DFT results

Calculations on EtOH adsorbed on bare Ge(100), with buckled dimers (p(2×2)) (coverage 0.78 per nm², intact) with ωB97M-V//r2SCAN+rVV10 (remark: the same calculation in r2SCAN+rVV10 missed its lab check) yield an adsorption energy E_ads (negative = exothermic) of -1.06 eV. With PBEsol + Landauer transport, we obtain for the (101) twin boundary in C54 TiSi2 decorated with H interstitials (1.24 solute atoms per nm², with a the shortest axis and c the longest) (remark: the same calculation in r2SCAN missed its lab check on pure metals' clean boundaries; the solute hardly binds there; the solute's site lies off the boundary plane; may not be converged) an impurity-induced excess boundary resistance (resistance × area) of 0.104 fΩ m², a specific resistance (resistance × area) of 1.07 fΩ m², an average electron reflection coefficient of 40.8 % and a Landauer conductance per unit cross-sectional area of 0.3804 ×10¹⁵ S/m². With r2SCAN, we obtain for a Sb(P) center in zinc-blende GaP (neutral) a Sb-Ga bond length (4 nearest Ga atoms) of 2.56 Å and a Sb–Ga stretching force constant for the 4 nearest Ga neighbors of 7.3 eV/Å². Calculations on the surface reaction COH(ads) → OH(ads) + C(ads) on Si-terminated IrSi(011) (lattice constants b < a < c) with r2SCAN+rVV10//rev-vdW-DF2 (remark: the same calculation in rev-vdW-DF2 missed its lab check) yield a forward activation barrier from the adsorbed reactant of 1.03 eV. With r2SCAN+rVV10//rev-vdW-DF2, we obtain for SiHF2* → SiF2* + H* on Ni/Si-terminated NiSi(111) (remark: the same calculation in rev-vdW-DF2 missed its lab check) a forward activation barrier from the adsorbed reactant of 0.26 eV. Calculations on near-interface O vacancy in SiO2/Si(001) (0.0 Å into the Si from interface 1, total charge 0, reaction: Si-Si + HF → Si-F + H-Si) with HISS + transition-state theory with a kT/h prefactor (remark: one path at one site in one model; an end point may not be fully relaxed; more than one step, with one saddle converged; the reactants have a lower arrangement; not checked against measurements) yield a log10 of the ZPE-corrected forward rate constant in s⁻¹ at 125 °C of -5.7 and a log10 of the ZPE-corrected forward rate constant in s⁻¹ at 400 °C of 2.1. With r2SCAN+rVV10, we obtain for single tungsten adatom on suspended monolayer TiS2 (1T polytype) without defects (remark: this method missed its lab check) a transition-state energy relative to the isolated atom, for passage through the sheet of -4.64 eV and a ΔETS for passing through the sheet (ref. bulk W) of 3.72 eV. With ωB97X-D3(BJ), we obtain for gaseous GaH(OMe)2⁺ (doublet, rearranged, cation of: hydridodimethoxogallium) a zero-point vibrational energy (ZPVE) of 2.436 eV. Calculations on one HF molecule in borophosphosilicate glass (Si28B6P4O75, B:P:Si = 3:2:14) (at one cell's lowest site, centred 2.1 Å from the nearest atom of the undisturbed glass, closest contact H to O 1.39 Å) with PBE0-D3(BJ) on r2SCAN+rVV10 geometries (remark: not checked against measurements; the glass is a bond-switching model; for the intact gas, which may also react with the glass) yield an E_sol (vs. free gas, < 0 if bound) of -0.55 eV. With transition-state theory on rev-vdW-DF2//r2SCAN+rVV10, we obtain for triethylaluminium adsorbed on a full inhibitor layer of (dimethylamino)trimethylsilane (bound by SiMe3(NMe2) + H* → SiC3H9* + C2H7N; 2.8 per nm²), less one molecule per cell, on amorphous SiO2 with 4.1 OH/nm² (1.45 nm² cell) (remark: not checked against measurements; one patch of a glass that a learned potential made; the slab has a lower form; with estimated vibrations) a kB T² d ln k_des/dT for molecular desorption at 250 °C of 0.84 eV, a lg(k_des/s⁻¹), molecular desorption, T = 150 °C of 9.4, a lg(k_des/s⁻¹), molecular desorption, T = 250 °C of 11.4 and a lg(k_des/s⁻¹), molecular desorption, T = 350 °C of 12.6. Calculations on TiN(100) slab with N/Ti termination and a CO adsorbate layer (1.07 nm² cell) with optB88-vdW//rev-vdW-DF2 (remark: not checked against measurements; at best metastable in rev-vdW-DF2; a forced packing, past saturation) yield an average binding energy per adsorbate at 15.8 per nm², with negative meaning bound of -0.07 eV. With r2SCAN, we obtain for near-interfacial V_O defect with one F atom added, a-Al2O3 on a-InGaZn4O7 (0.4 Å into the amorphous Al2O3 from interface 2) (remark: one site in one model; shallow levels aren't counted) a q for E_VBM ≤ EF ≤ E_CBM in a-InGaZn4O7 of 1 e.